| Crystal | Space group | Theory | Shear modulus [GPa] | Young's modulus [GPa] |
|---|---|---|---|---|
| ordered Ba₀.₅Ca₀.₅SiO₃ | P4/mmm | r²SCAN | 142 | 351 |
| U₂Re₂Os | Cmcm | r²SCAN | 74.2 | 197 |
| GdPt₅ | P6/mmm | r²SCAN | 79.6 | 211 |
| Zr₂Ir₂PbBi | P4̄m2 | r²SCAN | 42 | 114 |
| ThNiBeSi₂ | I4̄m2 | r²SCAN | 46 | 124 |
| EuGe2 | P-3m1 | r²SCAN | 27 | 70 |
| CrMoF₆ | Fm3̄m | r²SCAN | 45 | 120 |
| BaY2F8 | C2/m | r²SCAN | 38 | 99 |
| lithium hexafluoroniobate | R3̄ | r²SCAN | 18.2 | 36 |
| KNa₂BN₂ | I4/mmm | r²SCAN | 9 | 27 |
| GdCo2Si2 | I4/mmm | r²SCAN | 105 | 256 |
| K2NbSbO6 | Fm-3m | GGA-PBE | 112 | 273 |
| GdLuCu₂Ge₂ | Pmn2₁ | r²SCAN | 55 | 138 |
| Eu2NbMoN4 | P2/m | GGA-PBE | 126 | 312 |
| TiCrBeB | Pmmn | r²SCAN | 139 | 321 |
| K₂Co(CO₃)₂ | R3̄m | r²SCAN | 20 | 53 |
| orthorhombic LaScO3 | Pnma | r²SCAN | 86 | 221 |
| Hg₂CdO₃ | Cmcm | r2SCAN+rVV10 | 14 | 39 |
| Ba4Mo13O14N7 | P4/mmm | r²SCAN | 128 | 323 |
| YbMgGa | P-62m | r²SCAN | 25 | 65 |
| ordered Zr₀.₅Ti₀.₅Zn | Fm3̄m | r²SCAN | 54 | 140 |
| LaCoGe | P4/nmm | GGA-PBE | 31.9 | 81 |
| NaMgAs | F-43m | r²SCAN | 30 | 74 |
| rocksalt lanthanum phosphide | - | r²SCAN | 47.7 | 118 |